With r2SCAN meta-GGA, we obtain for Fe3Rh13 intermetallic (Amm2, #38) a Fe 3d orbital occupancy per atom of 6.4, an occupied Fe 3d band centre relative to EF of -3.65 eV, a Rh 4d orbital occupancy per atom of 8.2 and an occupied Rh 4d band centre relative to EF of -3.01 eV. With r2SCAN meta-GGA, we obtain for Mn3Fe9C4 (manganese iron carbide) (P1, #1) a Mn 3d orbital occupancy per atom of 5.7, an occupied Mn 3d band centre relative to EF of -2.43 eV, a Fe 3d orbital occupancy per atom of 6.7, an occupied Fe 3d band centre relative to EF of -2.76 eV, a C 2p orbital occupancy per atom of 3.5 and an occupied C 2p band centre relative to EF of -5.43 eV. With r2SCAN meta-GGA, we obtain for ScZrAl2 intermetallic (Pmmm, #47) a Sc 3d orbital occupancy per atom of 1.9, an occupied Sc 3d band centre relative to EF of -1.65 eV, a Zr 4d orbital occupancy per atom of 3.2, an occupied Zr 4d band centre relative to EF of -1.79 eV, an Al 3p orbital occupancy per atom of 2.3 and an occupied Al 3p band centre relative to EF of -2.60 eV. Calculations on YAu2Zn2Ga intermetallic (P-3m1, #164) with r2SCAN meta-GGA yield an Y 4d orbital occupancy per atom of 2.4, an occupied Y 4d band centre relative to EF of -2.72 eV, an Au 5d orbital occupancy per atom of 9.7, an occupied Au 5d band centre relative to EF of -5.18 eV, a Zn 3d orbital occupancy per atom of 10 and an occupied Zn 3d band centre relative to EF of -7.76 eV. With r2SCAN+U, we obtain for V2MnFr2O6Br2 (Cmm2, #35) a Br 4p orbital occupancy per atom of 5.7 and a Br 4p-band center vs. VBM (occupied states) of -1.11 eV. Calculations on Zr2CoPdCu intermetallic (P21/m, #11) with r2SCAN meta-GGA yield a Cu 3d orbital occupancy per atom of 9.7 and an occupied Cu 3d band centre relative to EF of -3.00 eV. With r2SCAN meta-GGA, we obtain for InTi4C2Sb (P-6m2, #187) a Ti 3d orbital occupancy per atom of 2.9, an occupied Ti 3d band centre relative to EF of -2.49 eV, an In 5s orbital occupancy per atom of 1.2, an occupied In 5s band centre relative to EF of -5.45 eV, an In 5p orbital occupancy per atom of 2.3 and an occupied In 5p band centre relative to EF of -2.77 eV. With r2SCAN meta-GGA, we obtain for Y5Ga2As (I4/mcm) an Y 4d orbital occupancy per atom of 2.0, an occupied Y 4d band centre relative to EF of -1.81 eV, a Ga 4s orbital occupancy per atom of 1.2, an occupied Ga 4s band centre relative to EF of -6.39 eV, a Ga 4p orbital occupancy per atom of 2.5 and an occupied Ga 4p band centre relative to EF of -1.75 eV.